Formula & Space group & Case & measured & Theory & Remark & Surface energy [J/m²] \\
\hline
Cd5STe4 & R3m & (11-20) surface, 4.5 Å film & - & PBEsol & - & 0.22 \\
K2NiF4-type barium orthoplumbate & - & (001) face, slab thickness = 19.9 Å & - & SevenNet-0 (machine-learned potential) & - & 0.51 \\
WN & P63mc & (10-10) surface, 7.5 Å film & - & LDA & - & 1.77 \\
MoCrAl & I4mm & (110) surface, 8.8 Å film & - & r2SCAN & doubtful: it includes the strain energy of another functional's geometry & 2.34 \\
AlGaInAs3 & P3m1 & (11-20) face, slab thickness = 6.2 Å & - & r2SCAN & - & 0.71 \\
LaSiGeTaO8 & I-4m2 & (100) face, slab thickness = 10.4 Å & - & PBE & doubtful: it includes the strain energy of another functional's geometry & 0.52 \\
AlBNSb & R3m & (11-20) face, slab thickness = 5.1 Å & - & PET-OMat-S (machine-learned potential) & - & 0.56 \\
CsI3 & Pnma & (001) surface, 5.2 Å film & - & PET-OMAD-S+D3(BJ) (machine-learned potential) & - & 0.23 \\
ZrCrCN & P3m1 & (11-20) surface, 6.0 Å film & - & PBEsol & - & 1.41 \\
Ni2GeSi & Pmn2_1 & (100) face, slab thickness = 8.5 Å & - & optB88-vdW & doubtful: it includes the strain energy of another functional's geometry & 1.82 \\
Ga2AlAs2Sb & P3m1 & (11-20) surface, 8.2 Å film & - & PBEsol & - & 0.61 \\
L10 NiPd & P4/mmm & (110) surface, 11.5 Å film & - & PBE & - & 1.69 \\
AgCu2Sn & Pmmn & (100) surface, 8.8 Å film & - & PET-MAD-S 1.6 (machine-learned potential) & - & 0.86 \\
AlCo2Ta & P4/mmm & (110) face, slab thickness = 3.9 Å & - & PET-OMat-S (machine-learned potential) & - & 2.06 \\
NbZrHfN3 & I4mm & (110) face, slab thickness = 8.9 Å & - & PET-OMat-S (machine-learned potential) & - & 1.15 \\
ScPdZnAl & F-43m & (110) surface, 6.8 Å film & - & PBE & - & 1.18 \\
KCsS & F-43m & (110) face, slab thickness = 5.5 Å & - & r2SCAN & doubtful: it includes the strain energy of another functional's geometry & 0.17 \\
fluorite-type CuAl2 & - & (110) face, slab thickness = 16.4 Å & - & PBEsol & doubtful: it includes the strain energy of another functional's geometry & 1.43 \\
PbK2PCl & Cmmm & (100) face, slab thickness = 9.8 Å & - & LDA & - & 0.23 \\
thallium gallium telluride & I4/mcm & (100) face, slab thickness = 12.5 Å & - & LDA & doubtful: it includes the strain energy of another functional's geometry & 0.26 \\
NiW3 & Pm-3m & (111) face, slab thickness = 6.7 Å & - & PBEsol & - & 3.12 \\
TiZrSi2 & Pmn2_1 & (100) face, slab thickness = 5.6 Å & - & r2SCAN & doubtful: it includes the strain energy of another functional's geometry & 1.88 \\
tetragonal thallium indium diselenide & - & (101) face, slab thickness = 10.4 Å & - & PBE & doubtful: it includes the strain energy of another functional's geometry & 0.37 \\
CuPt-ordered In2PAs & - & (11-20) face, slab thickness = 8.4 Å & - & r2SCAN & - & 0.62 \\
AlGa4As5 & I-4 & (100) face, slab thickness = 18.0 Å & - & PBE & doubtful: it includes the strain energy of another functional's geometry & 0.86 \\
Cu2O & Pn-3m & (111) surface, 7.5 Å film & - & rigid-ion Morse (force field) & - & 0.73 \\
Al4P3As & R3m & (11-20) face, slab thickness = 5.9 Å & - & PET-MAD-S 1.6 (machine-learned potential) & - & 1.00 \\
Ni2RuSi6 & P-3m1 & (10-10) face, slab thickness = 10.0 Å & - & BLYP & doubtful: it includes the strain energy of another functional's geometry & 0.75 \\
Cu & Fm-3m & (110) surface, 7.6 Å film & Cu (Fm-3m): mean surface energy = 1.73 J/m² & WC & doubtful: it includes the strain energy of another functional's geometry & 1.92 \\
zinc-blende AlAs & F-43m & (110) surface, 10.1 Å film & - & PW91 & doubtful: it includes the strain energy of another functional's geometry & 0.73 \\
Mg5SSe3Te & Imm2 & (100) surface, 6.4 Å film & - & TPSS & doubtful: it includes the strain energy of another functional's geometry & 0.45 \\
Ni2Y2Ge & Immm & (100) face, slab thickness = 8.2 Å & - & PET-OMat-S (machine-learned potential) & - & 1.26 \\